Simulation summary

compound  space group  theory  result
RbCuMnSe2  I-4m2  HSE  computed direct band gap 2.63 eV
Ag3AsSe4  Pmn21  HSE  computed direct band gap 0.98 eV
Zn3Te2S  P3m1  HSE  computed direct band gap 1.37 eV
RbK2Ag3P2  R-3m  HSE  computed direct band gap 1.70 eV; computed band gap with SOC 1.67 eV